DFT results

| formula | space group | system | method | remark | result |
|---|---|---|---|---|---|
| palladium zinc phosphide Pd8Zn2P | P4/mmm | Hg_{Zn}, 1 in 8 | r²SCAN | - | electronic density of states near the Fermi level (within about 0.4 eV) 0.620 states/eV per atom |
| iron nickel germanide FeNiGe4 | Cmmm | - | GGA-PBEsol | - | electronic density of states near the Fermi level (within about 0.4 eV) 0.377 states/eV per atom; spin polarization near the Fermi level 7.10 %; maximum spin magnetic moment on a single atom 0.856 Bohr magnetons |
| ordered Sn0.2Ge0.6Si0.2 | R3m | P_{Sn} (site 1 of 2), 1 in 6 | OFR2 | - | electronic density of states near the Fermi level (within about 0.4 eV) 0.164 states/eV per atom |
| Sc3FeC3 | Cmcm | neutral Sc vacancy (site 2 of 2), 28-atom cell | HISS | - | electronic density of states near the Fermi level (within about 0.4 eV) 0.168 states/eV per atom; spin polarization near the Fermi level 73.06 %; total spin magnetic moment of the cell 8.989 Bohr magnetons; maximum spin magnetic moment on a single atom 1.870 Bohr magnetons |
| Ta-Mo compound Ta8Mo | I4/mmm | C_{i}^0, 27-atom cell | HSE | doubtful | electronic density of states near the Fermi level (within about 0.4 eV) 0.861 states/eV per atom |
| Ba2PtPdGa6 | R-3m | Hg substituting for Ga, 1 in 18 | HSE | - | electronic density of states near the Fermi level (within about 0.4 eV) 0.239 states/eV per atom |
| tantalum tungsten carbide Ta6WC7 | P-1 | B_{i}^0, 42-atom cell | HSE | - | electronic density of states near the Fermi level (within about 0.4 eV) 0.265 states/eV per atom |
| La4GeTe3 | Cmmm | - | GGA-PBEsol | - | electronic density of states near the Fermi level (within about 0.4 eV) 0.469 states/eV per atom |
| Ta3Cr5N4 | P4mm | Mo substituting for Cr (site 5 of 5), 20% Mo | GGA-PBEsol | doubtful | electronic density of states near the Fermi level (within about 0.4 eV) 0.384 states/eV per atom; spin polarization near the Fermi level 6.05 %; total spin magnetic moment of the cell 1.698 Bohr magnetons; maximum spin magnetic moment on a single atom 2.009 Bohr magnetons |
| ZrCo4Cu | F-43m | Pd substituting for Cu, 1 in 4 | HSE | - | electronic density of states near the Fermi level (within about 0.4 eV) 0.415 states/eV per atom; spin polarization near the Fermi level -8.26 %; total spin magnetic moment of the cell 25.69 Bohr magnetons; maximum spin magnetic moment on a single atom 1.995 Bohr magnetons |
| TaPt2S2Se4 | Cm | V_{Pt}^0 (next to 1 S and 5 Se), 27-atom cell | TASK | - | electronic density of states near the Fermi level (within about 0.4 eV) 0.241 states/eV per atom |
| Sc-Hf-Pt compound ScHfPt6 | P4/mmm | H_{i}^0, 32-atom cell | GGA-PBEsol | - | electronic density of states near the Fermi level (within about 0.4 eV) 0.384 states/eV per atom |
| Ru3GaAl2 | Cmmm | neutral Ga vacancy, 24-atom cell | HSE | - | electronic density of states near the Fermi level (within about 0.4 eV) 0.707 states/eV per atom |
| Ca2MgZn4Al3 | C222 | Ge substituting for Al (5-fold site), 1 in 9 | HSE03 | - | electronic density of states near the Fermi level (within about 0.4 eV) 0.353 states/eV per atom |
| Pd-Au-In compound PdAu4In | C2/m | V_{Au}^0 (next to 7 Au, 3 In and 2 Pd), 36-atom cell | r²SCAN+SOC | - | electronic density of states near the Fermi level (within about 0.4 eV) 0.317 states/eV per atom |
| Ni9Si2Sb | P4/mmm | Co substituting for Ni (site 2 of 4), 11.1% Co | r²SCAN | - | electronic density of states near the Fermi level (within about 0.4 eV) 0.681 states/eV per atom |